{"formula": "AsSb₄Y₅(001) slab", "sg": "I4/mmm", "case": "15.1 Å thick film", "xc": "SevenNet-0 (machine-learned potential)", "surface energy [J/m²]": 0.55}
{"formula": "HfMoS2Te2", "sg": "P-6m2", "case": "Bi substituting for Te, 12.5% Bi", "xc": "LDA", "density of states within about 0.4 eV of the Fermi level [states/eV per atom]": 0.470}
{"formula": "Cd2Zn4SSe5", "sg": "Cm", "case": "Al substituting for Zn (site 4 of 4), 1 in 12", "xc": "PET-MAD-S 1.6 (machine-learned potential)", "substitution energy [eV]": -0.08}
{"formula": "6R-TaS2", "sg": "R3m", "case": "Ce substituting for Ta (site 2 of 2), 1 in 8", "xc": "rVV10", "density of states within about 0.4 eV of the Fermi level [states/eV per atom]": 0.608}
{"formula": "LaZnNiGe2", "sg": "I-4m2", "xc": "PET-OMat-S (machine-learned potential)", "remark": "without LO-TO splitting", "highest zone-center phonon frequency [cm⁻¹]": 230}
{"formula": "MnHfSb2", "sg": "P-3m1", "case": "(10-10) surface, 10.3 Å film", "xc": "HSE06", "remark": "doubtful: it includes the strain energy of another functional's geometry", "surface energy [J/m²]": 0.84}
{"formula": "Ag₄Ca₂Ga₃Zn", "sg": "P4̄m2", "case": "neutral V_{Ag} (site 3 of 3), 30-atom simulation cell, with respect to the elemental phases", "xc": "HSE06", "remark": "doubtful: it includes the strain energy of another functional's geometry", "formation energy [eV]": 0.38}
{"formula": "CaPZn(110) slab", "sg": "C2/m", "case": "3.7 Å thick film", "xc": "AM05", "computed band gap [eV]": 0.66}
{"formula": "Cd₂S₃TeZn₂", "sg": "R3m", "xc": "PBEsol", "lowest optical phonon at the zone centre (negative if imaginary) [cm⁻¹]": 22.47}
{"formula": "MgAu4CuAl2", "sg": "R-3m", "case": "(10-10) surface, 3.9 Å film", "xc": "HSE06", "density of states within about 0.2 eV of the Fermi level [states/eV per atom]": 0.267}
{"formula": "Al₄NbRu₅(110) slab", "sg": "P4/mmm", "case": "8.6 Å thick film", "xc": "PBEsol", "density of states within about 0.2 eV of the Fermi level [states/eV per atom]": 0.837}
{"formula": "CsLiMgS₂", "sg": "C2/m", "case": "neutral V_{Mg}, supercell of 30 atoms", "xc": "r²SCAN", "mean outward shift of the defect site's first shell of neighbours [Å]": 0.146, "largest shift of a host atom [Å]": 0.208}
{"formula": "V2PtSi2", "sg": "P4/mbm", "case": "(100) surface, 9.3 Å film", "xc": "HSE06", "computed band gap [eV]": 0.00}
{"formula": "Ti6CoIn2", "sg": "P-62m", "case": "Pb substituting for In, 1 in 6", "xc": "SOGGA11", "density of states within about 0.4 eV of the Fermi level [states/eV per atom]": 1.347}
{"formula": "Cd₄HgSeTe₄", "sg": "Cm", "xc": "LDA", "computed smallest direct gap [eV]": 0.182}
{"formula": "SZr(100) slab", "sg": "P4/nmm", "case": "16.1 Å thick film", "xc": "LDA", "remark": "doubtful: it includes the strain energy of another functional's geometry", "surface energy [J/m²]": 1.60}